Computed values

compound, symmetry, system, method, remark, result
monoclinic O6 Ti1 V1 Y2, P2₁/c, 300 K, r²SCAN+U, -, frequency ω at which the normalized cumulative κ_L of 100 nm grains reaches 50% 87 cm^-1; frequency ω at which the normalized cumulative κ_L of 100 nm grains reaches 90% 272 cm^-1
Ca3Al2As4, C2/c, electrons, r²SCAN + spin-orbit coupling, -, Seebeck coefficient α for a doping density of 1e+18/cm³ at 600 K -633 μV K⁻¹; Seebeck coefficient α for a doping density of 1e+19/cm³ at 600 K -436 μV K⁻¹; Seebeck coefficient α for a doping density of 1e+20/cm³ at 600 K -249 μV K⁻¹; Seebeck coefficient α for a doping density of 1e+21/cm³ at 600 K -115 μV K⁻¹
orthorhombic Bi2 Ca2 Zn1, Cmc2₁, electrons, r²SCAN + spin-orbit coupling, "The undoped crystal's own electrons and holes change the coefficient by 10 μV/K or more up to 10²⁰ per cm³ at 300 K, up to 10²⁰ at 600 K and up to 10²⁰ at 900 K, and the second set's often at heavier doping and lower temperature too. Those values hang on the overlap, and on giving electrons and holes the same relaxation time. r2SCAN can close a real gap. HSE06 gives these bands no gap", Seebeck coefficient α for a doping density of 1e+18/cm³ at 300 K -16 μV K⁻¹; Seebeck coefficient α for a doping density of 1e+19/cm³ at 300 K -21 μV K⁻¹; Seebeck coefficient α for a doping density of 1e+20/cm³ at 300 K -45 μV K⁻¹; Seebeck coefficient α for a doping density of 1e+21/cm³ at 300 K -20 μV K⁻¹
CsRu2As2, I4/mmm, -, r2SCAN, -, atomic volume 24.3 Å³/atom
I-Cu₂WS₄, I-42m, -, r²SCAN+rVV10 and r²SCAN, -, maximum longitudinal piezoelectric modulus e 0.02 C/m²; maximum longitudinal piezoelectric coefficient d_33* 1.0 pC/N; largest shear component of the piezoelectric strain tensor 3.3 pC/N; magnitude of the hydrostatic piezoelectric strain constant 0.0 pC/N; maximum g_33 over all directions 17.9 mV m/N; maximum thickness-mode electromechanical coupling coefficient k_t² 0.0 %
cubic YOF, F-43m, -, r2SCAN, -, constant-volume specific heat capacity at 298 K 0.498 J g⁻¹ K⁻¹
monoclinic Ba1 C2 Ca1 O6, P2₁/m, holes, r²SCAN + spin-orbit coupling, -, Seebeck coefficient α for a doping density of 1e+18/cm³ at 600 K 727 μV K⁻¹; Seebeck coefficient α for a doping density of 1e+19/cm³ at 600 K 529 μV K⁻¹; Seebeck coefficient α for a doping density of 1e+20/cm³ at 600 K 332 μV K⁻¹; Seebeck coefficient α for a doping density of 1e+21/cm³ at 600 K 146 μV K⁻¹
monoclinic C₂H₅LiS, P2₁/c, electrons, r²SCAN + spin-orbit coupling, -, Seebeck coefficient α for a doping density of 1e+18/cm³ at 900 K -637 μV K⁻¹; Seebeck coefficient α for a doping density of 1e+19/cm³ at 900 K -439 μV K⁻¹; Seebeck coefficient α for a doping density of 1e+20/cm³ at 900 K -246 μV K⁻¹; Seebeck coefficient α for a doping density of 1e+21/cm³ at 900 K -87 μV K⁻¹
Ca2Cu3O5, Cmmm, at 300 K, r2SCAN, -, wavenumber below which vibrational modes carry 50% of the heat current 114 cm^-1; wavenumber below which vibrational modes carry 90% of the heat current 251 cm^-1
tetragonal Ba2 Cl1 In1 O3, P4/nmm, electrons, r²SCAN + spin-orbit coupling, -, (S²σ/τ)_max at T = 300 K 2.8 ×10¹⁰ W/(m K² s); (S²σ/τ)_max at T = 600 K 8.9 ×10¹⁰ W/(m K² s); (S²σ/τ)_max at T = 900 K 17 ×10¹⁰ W/(m K² s)
TiNb(PO4)3, R3c, holes, HSE06 + spin-orbit coupling, "The holes are so heavy that they may hop rather than move in bands, which the calculation assumes", Seebeck coefficient α for a doping density of 1e+18/cm³ at 300 K 715 μV K⁻¹; Seebeck coefficient α for a doping density of 1e+19/cm³ at 300 K 517 μV K⁻¹; Seebeck coefficient α for a doping density of 1e+20/cm³ at 300 K 324 μV K⁻¹; Seebeck coefficient α for a doping density of 1e+21/cm³ at 300 K 143 μV K⁻¹
monoclinic F7 La1 Sn1, P2₁, -, r2SCAN, without LO-TO splitting, top zone-centre optical mode 619 cm^-1